First-principles data

With r2SCAN+rVV10, we obtain for Sn$_{2}$TeSe (space group Ama2, No. 40) a total magnetic moment per atom of 0.00 μ_B/atom.
With DFT (r2SCAN), we obtain for CuGaGe$_{2}$N$_{4}$ (space group I$\bar{4}$, No. 82) a total magnetic moment per atom of 0.00 μ_B/atom.
With HSE06+D3, we obtain for C$_{4}$H$_{8}$O$_{2}$N$_{4}$ (space group P$\bar{1}$, No. 2) a total magnetic moment per atom of 0.00 μ_B/atom.
With DFT (r2SCAN), we obtain for MoTcB$_{2}$C (space group P6$_{3}$mc, No. 186) a total magnetic moment per atom of 0.00 μ_B/atom.
Calculations on Na$_{2}$InBr$_{3}$ (space group Immm, No. 71) with vdW-DF-cx yield a total magnetic moment per atom of 0.00 μ_B/atom.
With r2SCAN+rVV10, we obtain for HgTaS$_{2}$ (space group P$\bar{6}$m2, No. 187) a total magnetic moment per atom of 0.00 μ_B/atom.
Calculations on YCoGa$_{5}$ (space group P4/mmm, No. 123) with DFT (r2SCAN) yield a total magnetic moment per atom of 0.00 μ_B/atom.
With DFT (r2SCAN), we obtain for MgTiN$_{2}$ (space group Pmmn, No. 59) a total magnetic moment per atom of 0.00 μ_B/atom.
With DFT (PBEsol), we obtain for La$_{2}$RuN$_{3}$ (space group Immm, No. 71) (remark: the magnetic order is undecided) a total magnetic moment per atom of 0.00 μ_B/atom.
With DFT (r2SCAN), we obtain for half-Heusler YPdSb a total magnetic moment per atom of 0.00 μ_B/atom.
With DFT (PBEsol), we obtain for NaDyTi$_{2}$O$_{6}$ (space group R3, No. 146) (remark: 4f moments left out) a total magnetic moment per atom of 0.00 μ_B/atom.
With r2SCAN+rVV10, we obtain for Ba$_{2}$(OH)$_{3}$I (space group P$\bar{6}$2m, No. 189) a total magnetic moment per atom of 0.00 μ_B/atom.
Calculations on SrPd$_{2}$Ge (space group P6$_{3}$/mmc, No. 194) with DFT (r2SCAN) yield a total magnetic moment per atom of 0.00 μ_B/atom.
With DFT (PBEsol), we obtain for La$_{3}$MgTa$_{5}$O$_{18}$ (space group P321, No. 150) a total magnetic moment per atom of 0.00 μ_B/atom.
With optB86b-vdW, we obtain for beta-TeI a total magnetic moment per atom of 0.00 μ_B/atom.
With r2SCAN+rVV10, we obtain for LaAgCdAs$_{2}$ (space group P3m1, No. 156) a total magnetic moment per atom of 0.00 μ_B/atom.
With DFT (r2SCAN), we obtain for Rb$_{5}$TlS$_{4}$ (space group P$\bar{4}$2m, No. 111) a total magnetic moment per atom of 0.00 μ_B/atom.
With r2SCAN+rVV10, we obtain for zinc-blende MgSe (space group F$\bar{4}$3m, No. 216) a total magnetic moment per atom of 0.00 μ_B/atom.
With DFT (r2SCAN), we obtain for LiW$_{4}$O$_{8}$ (space group P$\bar{4}$, No. 81) a total magnetic moment per atom of 0.00 μ_B/atom.
Calculations on ThMn2Si2 (space group I4/mmm) with DFT (r2SCAN) yield a total magnetic moment per atom of 0.00 μ_B/atom.
Calculations on Hg$_{2}$AlPSe$_{2}$ (space group Cmc2$_{1}$, No. 36) with hybrid DFT (HSE06) yield a total magnetic moment per atom of 0.00 μ_B/atom.
With r2SCAN+rVV10, we obtain for SbBr$_{3}$ (space group R$\bar{3}$, No. 148) a total magnetic moment per atom of 0.00 μ_B/atom.
Calculations on NaPS$_{2}$ (space group C2/c, No. 15) with DFT (r2SCAN) yield a total magnetic moment per atom of 0.00 μ_B/atom.
Calculations on Cs$_{2}$Ti$_{6}$O$_{13}$ (space group C2/m, No. 12) with hybrid DFT (HSE06) yield a total magnetic moment per atom of 0.00 μ_B/atom.
With r2SCAN+rVV10, we obtain for Rb$_{2}$TiSe$_{3}$ (space group Cmcm, No. 63) a total magnetic moment per atom of 0.00 μ_B/atom.
With r2SCAN+rVV10, we obtain for NaGaCl$_{4}$ (space group P2$_{1}$2$_{1}$2$_{1}$, No. 19) a total magnetic moment per atom of 0.00 μ_B/atom.
With DFT (r2SCAN), we obtain for RbCu$_{2}$S$_{2}$ (space group I4/mmm, No. 139) a total magnetic moment per atom of 0.00 μ_B/atom.
Calculations on HfTaB$_{4}$ (space group Immm, No. 71) with DFT (r2SCAN) yield a total magnetic moment per atom of 0.00 μ_B/atom.
With DFT (PBEsol), we obtain for WCrCo$_{2}$B$_{2}$ (space group Pmn2$_{1}$, No. 31) a total magnetic moment per atom of 0.00 μ_B/atom.
With DFT (r2SCAN), we obtain for Y$_{2}$CO (space group I4$_{1}$/amd, No. 141) a total magnetic moment per atom of 0.00 μ_B/atom.
With DFT (r2SCAN), we obtain for MnRuAs (space group P6$_{3}$/mmc, No. 194) a total magnetic moment per atom of 1.18 μ_B/atom. Experiment gives MnRuAs (Fe2P type, P-62m) a saturation moment per atom of 1.3 μB.
Calculations on Sr2CaNiSi (space group P-6m2) with DFT (PBEsol) yield a total magnetic moment per atom of 0.00 μ_B/atom.